Relaxed structures from a DFT study of interstitial Fe at the 30° Shockley partial in Ge (Fd-3m)

They can include metastable forms and reference structures, such as a clean host or a free molecule. Learned potentials proposed many of the starting structures, and made any amorphous part.

The defect in the dipole's cell (FeGe576, net moment 4 μB), relaxed in r2SCAN:
577
Lattice="21.4749 -19.7064 0.976 20.3655 19.7064 -0.8394 0 0 16.0607" pbc="T T T"
Ge 12.511 9.422 -0.344
Ge 28.772 10.251 -0.276
Ge 17.224 6.148 -0.166
Ge 26.496 6.959 -0.186
Ge 19.524 9.419 -0.153
Ge 26.472 9.409 -0.196
Ge 14.848 10.243 -0.222
Ge 14.87 12.716 -0.205
Ge 21.946 2.86 -0.053
Ge 17.28 3.689 -0.096
Ge 24.25 3.683 -0.078
Ge 24.19 6.138 -0.135
Ge 19.546 6.961 -0.136
Ge 21.844 10.234 -0.147
Ge 21.85 12.693 -0.118
Ge 17.212 13.523 -0.129
Ge 24.166 13.513 -0.143
Ge 24.204 15.97 -0.076
Ge 17.27 15.988 -0.049
Ge 19.614 16.809 -0.026
Ge 19.748 -0.416 0.086
Ge 15.2 0.405 0.072
Ge 22.048 0.404 0.064
Ge 33.175 -0.553 0.173
Ge 12.936 -0.429 0.154
Ge 12.97 -2.9 0.287
Ge 26.892 -2.868 0.26
Ge 29.294 -6.991 0.417
Ge 31.626 -3.704 0.44
Ge 10.746 -6.301 0.463
Ge 31.619 -6.166 0.518
Ge 10.74 -3.895 0.46
Ge 8.41 -7.023 0.587
Ge 6.14 -2.895 0.703
Ge 33.947 -2.842 0.735
Ge 6.205 -0.41 0.879
Ge 3.949 0.428 0.978
Ge 41.294 -0.425 1.12
Ge 39.01 0.424 1.19
Ge 4.236 2.886 1.206
Ge 6.605 3.686 1.283
Fe 34.417 1.115 1.379
Ge 6.649 6.153 1.369
Ge 34.583 6.231 1.546
Ge 34.604 3.776 1.559
Ge 8.998 6.939 1.579
Ge 11.348 10.269 1.637
Ge 32.262 2.949 1.733
Ge 13.713 6.137 1.743
Ge 29.96 7.005 1.678
Ge 29.944 9.446 1.7
Ge 9.601 -0.652 1.795
Ge 11.437 2.81 1.752
Ge 13.756 3.671 1.83
Ge 27.669 6.149 1.809
Ge 16.04 6.963 1.824
Ge 16.026 9.428 1.798
Ge 18.356 10.241 1.85
Ge 25.314 10.226 1.82
Ge 25.313 12.676 1.844
Ge 18.46 2.863 1.936
Ge 25.425 2.862 1.93
Ge 20.773 3.681 1.942
Ge 27.72 3.694 1.867
Ge 20.714 6.138 1.881
Ge 23.027 6.955 1.872
Ge 23.002 9.409 1.857
Ge 18.37 12.704 1.88
Ge 20.698 13.519 1.899
Ge 30.117 -0.402 2.029
Ge 25.561 0.405 2.02
Ge 20.749 15.978 1.973
Ge 23.073 16.806 1.956
Ge 16.288 -0.419 2.133
Ge 23.258 -0.418 2.06
Ge 11.75 0.384 2.134
Ge 18.588 0.409 2.09
Ge 18.776 -16.809 2.206
Ge 21.097 -15.981 2.179
Ge 21.068 -3.689 2.207
Ge 16.421 -2.875 2.225
Ge 23.381 -2.873 2.21
Ge 21.142 -13.522 2.252
Ge 16.536 -12.684 2.312
Ge 23.468 -12.707 2.265
Ge 16.525 -10.232 2.336
Ge 23.48 -10.245 2.297
Ge 18.839 -9.417 2.295
Ge 25.809 -9.435 2.342
Ge 18.812 -6.962 2.28
Ge 25.794 -6.971 2.321
Ge 14.172 -6.164 2.349
Ge 21.126 -6.145 2.267
Ge 14.129 -3.71 2.292
Ge 28.082 -3.687 2.314
Ge 28.122 -6.154 2.398
Ge 9.581 -3.009 2.434
Ge 30.407 -2.842 2.372
Ge 30.491 -10.281 2.507
Ge 11.895 -9.458 2.462
Ge 11.881 -7.02 2.483
Ge 32.289 0.573 2.5
Ge 32.835 -6.952 2.561
Ge 7.254 -6.217 2.613
Ge 35.167 -6.095 2.738
Ge 7.277 -3.779 2.655
Ge 35.203 -3.594 2.785
Ge 7.58 0.375 2.803
Ge 37.588 -2.861 2.933
Ge 2.836 -0.428 2.979
Ge 0.555 0.419 3.042
Ge 37.856 -0.403 3.179
Ge 7.804 2.823 3.272
Ge 35.622 0.514 3.366
Ge 35.756 2.966 3.578
Ge 10.178 6.081 3.623
Ge 33.428 7.015 3.585
Ge 10.175 3.584 3.686
Ge 31.118 3.868 3.718
Ge 31.096 6.279 3.696
Ge 12.513 6.939 3.723
Ge 12.515 9.424 3.672
Ge 28.788 10.236 3.736
Ge 17.218 6.141 3.848
Ge 26.507 6.965 3.824
Ge 26.478 9.416 3.816
Ge 14.844 10.267 3.781
Ge 14.854 12.75 3.79
Ge 14.952 2.854 3.882
Ge 28.881 2.876 3.87
Ge 17.274 3.681 3.921
Ge 24.257 3.682 3.933
Ge 24.201 6.138 3.876
Ge 19.541 6.958 3.878
Ge 19.523 9.418 3.859
Ge 21.845 10.235 3.866
Ge 21.858 12.695 3.893
Ge 17.203 13.535 3.883
Ge 24.177 13.513 3.869
Ge 24.225 15.972 3.932
Ge 28.914 0.403 4.008
Ge 21.954 2.862 3.959
Ge 17.257 15.999 3.963
Ge 19.601 16.813 3.994
Ge 19.797 -0.413 4.087
Ge 26.644 -0.42 4.084
Ge 15.076 0.402 4.121
Ge 22.095 0.407 4.064
Ge 22.226 -16.815 4.178
Ge 24.565 -15.986 4.198
Ge 17.684 -15.931 4.244
Ge 17.595 -3.694 4.232
Ge 24.559 -3.695 4.243
Ge 19.897 -2.869 4.203
Ge 12.768 -0.455 4.232
Ge 17.691 -13.487 4.306
Ge 24.622 -13.524 4.277
Ge 20.004 -12.68 4.271
Ge 26.962 -12.714 4.341
Ge 20.001 -10.227 4.301
Ge 22.319 -9.417 4.301
Ge 15.345 -6.969 4.344
Ge 22.294 -6.962 4.286
Ge 24.614 -6.152 4.312
Ge 17.651 -6.147 4.289
Ge 12.971 -2.902 4.309
Ge 26.874 -2.869 4.281
Ge 13.069 -10.259 4.437
Ge 26.986 -10.244 4.365
Ge 15.369 -9.419 4.355
Ge 29.333 -6.947 4.434
Ge 29.326 -9.431 4.485
Ge 10.699 -6.172 4.487
Ge 31.671 -6.089 4.529
Ge 10.683 -3.709 4.492
Ge 31.682 -3.591 4.458
Ge 8.406 -7.022 4.602
Ge 6.185 -2.926 4.708
Ge 34.073 -2.829 4.843
Ge 6.404 -0.46 4.824
Ge 4.103 0.407 4.942
Ge 32.298 0.648 5.048
Ge 41.231 -0.423 5.169
Ge 38.944 0.424 5.244
Ge 4.26 2.877 5.209
Ge 34.446 -0.405 5.293
Ge 6.62 3.679 5.278
Ge 6.66 6.15 5.372
Ge 32.293 3.012 5.649
Ge 34.574 3.835 5.551
Ge 34.587 6.257 5.583
Ge 9.005 6.94 5.588
Ge 11.346 10.274 5.649
Ge 29.953 7.015 5.742
Ge 29.943 9.452 5.739
Ge 11.406 2.792 5.782
Ge 13.703 6.124 5.762
Ge 27.662 6.154 5.83
Ge 16.032 6.96 5.833
Ge 16.022 9.43 5.8
Ge 25.313 10.222 5.835
Ge 18.466 2.863 5.947
Ge 13.74 3.653 5.85
Ge 27.712 3.699 5.873
Ge 20.717 6.138 5.892
Ge 23.029 6.954 5.882
Ge 23.001 9.408 5.869
Ge 18.355 10.238 5.86
Ge 18.372 12.701 5.883
Ge 25.307 12.672 5.865
Ge 20.702 13.518 5.907
Ge 30.241 -0.372 5.965
Ge 25.417 2.865 5.951
Ge 20.776 3.682 5.953
Ge 20.76 15.978 5.978
Ge 23.086 16.807 5.96
Ge 16.326 -0.421 6.098
Ge 23.224 -0.418 6.108
Ge 18.616 0.409 6.071
Ge 25.515 0.41 6.085
Ge 18.769 -16.81 6.235
Ge 21.092 -15.98 6.205
Ge 21.064 -3.688 6.226
Ge 16.426 -2.876 6.231
Ge 23.375 -2.872 6.23
Ge 21.139 -13.52 6.272
Ge 16.537 -12.668 6.329
Ge 23.465 -12.699 6.285
Ge 23.483 -10.238 6.313
Ge 18.841 -9.41 6.314
Ge 18.811 -6.958 6.302
Ge 25.804 -6.96 6.335
Ge 21.123 -6.143 6.287
Ge 14.135 -3.713 6.313
Ge 28.099 -3.665 6.325
Ge 11.577 0.357 6.256
Ge 16.53 -10.222 6.355
Ge 25.814 -9.425 6.36
Ge 11.885 -7.025 6.445
Ge 14.178 -6.166 6.357
Ge 28.136 -6.135 6.411
Ge 30.434 -2.81 6.394
Ge 30.495 -10.28 6.521
Ge 11.895 -9.461 6.45
Ge 32.835 -6.944 6.581
Ge 7.247 -6.225 6.634
Ge 9.549 -3 6.583
Ge 7.254 -3.788 6.704
Ge 35.179 -6.147 6.787
Ge 35.222 -3.675 6.87
Ge 2.904 -0.425 6.933
Ge 7.396 0.412 6.926
Ge 37.585 -2.877 6.965
Ge 0.619 0.419 7.007
Ge 37.752 -0.409 7.241
Ge 9.532 -0.647 7.258
Ge 7.768 2.845 7.305
Ge 35.454 0.455 7.376
Ge 35.664 2.921 7.509
Ge 10.169 6.084 7.641
Ge 33.423 7.039 7.608
Ge 10.156 3.59 7.707
Ge 31.147 3.725 7.72
Ge 31.132 6.182 7.713
Ge 12.507 6.938 7.737
Ge 12.514 9.422 7.684
Ge 26.495 6.96 7.843
Ge 26.472 9.41 7.833
Ge 14.853 10.237 7.801
Ge 28.771 10.251 7.753
Ge 14.879 12.707 7.816
Ge 14.968 2.853 7.893
Ge 28.866 2.894 7.885
Ge 17.281 3.689 7.931
Ge 17.225 6.148 7.857
Ge 24.189 6.139 7.894
Ge 19.547 6.961 7.891
Ge 19.524 9.42 7.873
Ge 21.845 10.234 7.881
Ge 21.85 12.693 7.909
Ge 17.219 13.519 7.896
Ge 24.167 13.512 7.886
Ge 29.054 0.445 7.975
Ge 21.945 2.861 7.976
Ge 24.248 3.685 7.951
Ge 17.281 15.98 7.974
Ge 24.204 15.969 7.953
Ge 19.622 16.808 8.003
Ge 19.746 -0.414 8.116
Ge 26.752 -0.411 8.069
Ge 15.202 0.404 8.102
Ge 22.044 0.406 8.093
Ge 22.245 -16.816 8.187
Ge 24.581 -15.988 8.203
Ge 19.887 -2.869 8.221
Ge 12.937 -0.43 8.184
Ge 17.621 -15.975 8.26
Ge 17.666 -13.517 8.322
Ge 24.63 -13.527 8.285
Ge 19.984 -12.699 8.288
Ge 19.996 -10.24 8.316
Ge 22.316 -9.422 8.317
Ge 22.297 -6.963 8.3
Ge 17.639 -6.144 8.307
Ge 24.62 -6.148 8.326
Ge 17.585 -3.69 8.25
Ge 24.565 -3.688 8.256
Ge 12.97 -2.9 8.317
Ge 26.887 -2.865 8.294
Ge 26.97 -12.722 8.351
Ge 26.988 -10.25 8.378
Ge 15.361 -9.42 8.374
Ge 15.333 -6.971 8.364
Ge 13.046 -10.226 8.464
Ge 29.325 -9.434 8.499
Ge 29.327 -6.949 8.451
Ge 10.746 -6.302 8.493
Ge 31.662 -6.093 8.55
Ge 10.741 -3.895 8.49
Ge 31.664 -3.596 8.489
Ge 8.409 -7.024 8.616
Ge 6.141 -2.897 8.732
Ge 34.037 -2.83 8.88
Ge 6.207 -0.411 8.907
Ge 3.952 0.427 9.006
Ge 41.305 -0.426 9.139
Ge 39.024 0.419 9.202
Ge 4.238 2.885 9.236
Ge 6.607 3.686 9.313
Ge 34.257 -0.384 9.369
Ge 6.65 6.153 9.398
Ge 34.565 3.774 9.555
Ge 34.585 6.213 9.583
Ge 8.999 6.938 9.608
Ge 29.952 7.018 9.717
Ge 29.94 9.456 9.735
Ge 11.347 10.265 9.663
Ge 9.601 -0.654 9.825
Ge 11.437 2.809 9.782
Ge 32.259 3.005 9.761
Ge 13.714 6.133 9.771
Ge 27.664 6.155 9.842
Ge 16.043 6.956 9.849
Ge 16.031 9.418 9.822
Ge 13.757 3.669 9.859
Ge 27.709 3.701 9.901
Ge 20.713 6.139 9.911
Ge 23.027 6.955 9.903
Ge 23.001 9.41 9.887
Ge 18.358 10.236 9.878
Ge 25.314 10.226 9.85
Ge 18.374 12.697 9.907
Ge 25.312 12.676 9.874
Ge 20.7 13.516 9.928
Ge 18.46 2.866 9.966
Ge 25.417 2.865 9.961
Ge 20.774 3.683 9.973
Ge 20.751 15.974 10.004
Ge 23.075 16.804 9.986
Ge 23.247 -0.417 10.093
Ge 30.089 -0.39 10.061
Ge 18.588 0.411 10.122
Ge 25.545 0.409 10.056
Ge 18.771 -16.816 10.233
Ge 21.093 -15.984 10.209
Ge 21.065 -3.689 10.238
Ge 23.376 -2.872 10.241
Ge 16.289 -0.418 10.165
Ge 11.751 0.382 10.164
Ge 21.142 -13.526 10.282
Ge 16.526 -12.682 10.345
Ge 23.467 -12.708 10.296
Ge 23.481 -10.246 10.327
Ge 18.837 -9.417 10.325
Ge 18.811 -6.963 10.311
Ge 21.124 -6.145 10.298
Ge 14.129 -3.707 10.324
Ge 28.081 -3.681 10.345
Ge 16.421 -2.873 10.256
Ge 16.525 -10.233 10.368
Ge 25.81 -9.433 10.373
Ge 25.797 -6.969 10.35
Ge 14.171 -6.161 10.381
Ge 28.125 -6.148 10.43
Ge 30.401 -2.821 10.422
Ge 32.243 0.648 10.383
Ge 30.493 -10.282 10.536
Ge 11.891 -9.449 10.501
Ge 11.879 -7.013 10.518
Ge 9.581 -3.01 10.464
Ge 32.84 -6.956 10.592
Ge 7.254 -6.219 10.643
Ge 7.276 -3.78 10.686
Ge 35.19 -6.17 10.789
Ge 7.579 0.373 10.833
Ge 35.237 -3.703 10.862
Ge 37.606 -2.9 10.965
Ge 2.84 -0.43 11.006
Ge 0.56 0.415 11.066
Ge 37.9 -0.442 11.195
Ge 35.646 0.396 11.275
Ge 7.803 2.82 11.302
Ge 35.702 2.879 11.501
Ge 33.428 7.013 11.608
Ge 10.174 3.58 11.715
Ge 31.1 3.879 11.737
Ge 10.176 6.075 11.651
Ge 31.093 6.287 11.732
Ge 12.512 6.931 11.75
Ge 12.514 9.413 11.699
Ge 26.477 9.419 11.849
Ge 14.852 10.228 11.815
Ge 28.786 10.24 11.772
Ge 14.872 12.695 11.832
Ge 14.952 2.855 11.913
Ge 28.87 2.882 11.903
Ge 17.218 6.142 11.88
Ge 24.199 6.139 11.909
Ge 19.541 6.958 11.91
Ge 26.504 6.968 11.858
Ge 19.523 9.418 11.891
Ge 21.844 10.235 11.898
Ge 21.857 12.694 11.926
Ge 17.209 13.512 11.917
Ge 24.177 13.513 11.9
Ge 28.909 0.411 12.049
Ge 21.953 2.863 11.992
Ge 17.274 3.682 11.952
Ge 24.257 3.683 11.968
Ge 17.261 15.973 12.003
Ge 24.225 15.972 11.964
Ge 19.601 16.804 12.027
Ge 19.795 -0.412 12.12
Ge 26.641 -0.416 12.111
Ge 22.093 0.408 12.099
Ge 22.226 -16.819 12.206
Ge 24.564 -15.988 12.228
Ge 19.896 -2.868 12.234
Ge 15.076 0.403 12.152
Ge 17.637 -15.981 12.266
Ge 17.673 -13.524 12.33
Ge 24.621 -13.527 12.306
Ge 19.988 -12.702 12.299
Ge 19.993 -10.243 12.329
Ge 22.312 -9.427 12.33
Ge 22.289 -6.969 12.314
Ge 24.61 -6.156 12.34
Ge 17.65 -6.147 12.319
Ge 17.594 -3.694 12.263
Ge 24.554 -3.698 12.271
Ge 12.971 -2.901 12.34
Ge 26.866 -2.867 12.31
Ge 12.768 -0.454 12.263
Ge 26.96 -12.718 12.371
Ge 26.984 -10.248 12.394
Ge 15.366 -9.419 12.385
Ge 15.344 -6.97 12.375
Ge 13.067 -10.262 12.471
Ge 29.323 -9.438 12.514
Ge 29.33 -6.955 12.463
Ge 10.697 -6.168 12.521
Ge 10.682 -3.706 12.524
Ge 31.676 -3.609 12.492
Ge 8.404 -7.019 12.636
Ge 31.668 -6.103 12.558
Ge 6.184 -2.927 12.739
Ge 34.071 -2.874 12.862
Ge 6.401 -0.46 12.856
Ge 32.319 0.615 12.947
Ge 4.099 0.405 12.974
Ge 34.462 -0.445 13.246
Ge 41.241 -0.43 13.194
Ge 4.257 2.874 13.239
Ge 38.96 0.41 13.264
Ge 6.617 3.675 13.307
Ge 6.656 6.144 13.402
Ge 34.576 3.77 13.53
Ge 32.29 2.965 13.639
Ge 34.594 6.209 13.587
Ge 9.002 6.931 13.617
Ge 11.342 10.256 13.674
Ge 11.405 2.792 13.813
Ge 13.702 6.124 13.793
Ge 29.954 7.014 13.777
Ge 16.023 9.421 13.843
Ge 29.943 9.451 13.774
Ge 13.739 3.653 13.881
Ge 27.714 3.702 13.908
Ge 20.715 6.139 13.924
Ge 27.662 6.155 13.862
Ge 16.033 6.954 13.871
Ge 23.028 6.954 13.915
Ge 23 9.408 13.902
Ge 18.355 10.235 13.896
Ge 25.312 10.223 13.868
Ge 18.374 12.697 13.924
Ge 25.306 12.673 13.897
Ge 20.703 13.516 13.941
Ge 30.288 -0.39 13.97
Ge 18.465 2.865 13.98
Ge 25.421 2.864 13.986
Ge 20.776 3.682 13.986
Ge 20.758 15.976 14.013
Ge 23.085 16.807 13.993
Ge 16.325 -0.42 14.13
Ge 23.23 -0.418 14.141
Ge 18.615 0.41 14.104
Ge 25.523 0.408 14.119
Ge 21.084 -15.986 14.23
Ge 18.761 -16.822 14.253
Ge 21.135 -13.527 14.299
Ge 23.461 -12.705 14.314
Ge 23.479 -10.243 14.342
Ge 18.837 -9.418 14.342
Ge 18.81 -6.963 14.33
Ge 21.123 -6.147 14.316
Ge 14.134 -3.712 14.344
Ge 21.064 -3.69 14.256
Ge 28.093 -3.672 14.346
Ge 16.426 -2.876 14.262
Ge 23.375 -2.873 14.26
Ge 11.575 0.357 14.287
Ge 16.533 -12.684 14.351
Ge 16.526 -10.234 14.381
Ge 25.809 -9.432 14.389
Ge 25.799 -6.966 14.363
Ge 14.177 -6.166 14.387
Ge 28.128 -6.145 14.437
Ge 30.429 -2.836 14.43
Ge 30.489 -10.291 14.55
Ge 11.895 -9.462 14.481
Ge 11.885 -7.025 14.477
Ge 32.826 -6.97 14.61
Ge 9.548 -2.998 14.615
Ge 7.246 -6.223 14.667
Ge 7.253 -3.787 14.736
Ge 35.179 -6.193 14.804
Ge 35.198 -3.738 14.88
Ge 37.563 -2.91 14.992
Ge 2.897 -0.425 14.968
Ge 0.609 0.414 15.042
Ge 7.393 0.413 14.958
Ge 9.53 -0.646 15.29
Ge 37.799 -0.444 15.264
Ge 35.512 0.399 15.344
Ge 7.766 2.845 15.336
Ge 35.686 2.897 15.502
Ge 33.429 7.013 15.611
Ge 10.156 3.59 15.738
Ge 31.176 3.689 15.733
Ge 10.167 6.084 15.672
Ge 31.141 6.154 15.736
Ge 12.506 6.939 15.769
Ge 14.966 2.854 15.925
Ge 28.882 2.887 15.913
Ge 29.098 0.44 15.989
Ge 26.782 -0.413 16.096
Ge 22.237 -16.821 16.214
Ge 24.573 -15.995 16.232
Ge 17.636 -15.978 16.289
Ge 17.668 -13.519 16.345
Ge 24.622 -13.535 16.314
Ge 19.986 -12.7 16.316
Ge 19.996 -10.241 16.344
Ge 22.316 -9.423 16.347
Ge 22.298 -6.964 16.329
Ge 17.639 -6.147 16.336
Ge 17.585 -3.692 16.28
Ge 24.569 -3.688 16.285
Ge 19.888 -2.871 16.251
Ge 26.961 -12.736 16.38
Ge 26.974 -10.269 16.407
Ge 15.362 -9.426 16.4
Ge 15.333 -6.975 16.392
Ge 24.621 -6.149 16.355
Ge 13.052 -10.244 16.485
Ge 29.306 -9.463 16.528
